Computed values

PET-OMat-S (machine-learned potential) run on Na2NiF6 (Fm-3m) finished: longitudinal wave speed cL in a polycrystal = 3.775 km s⁻¹, speed of sound (shear waves, polycrystal) = 1.973 km s⁻¹, elastic Debye temperature θD = 283.5 K
DFT (PBEsol) run on Ga3AlAs3Sb (P3m1) (remark: doubtful) finished: elastic stiffness constant C44 = 28.46 GPa, isotropic Poisson ratio (VRH) = 0.305, Vickers hardness predicted by an empirical model = 4.241 GPa, longitudinal wave speed cL in a polycrystal = 4.488 km s⁻¹, speed of sound (shear waves, polycrystal) = 2.375 km s⁻¹, elastic Debye temperature θD = 272.9 K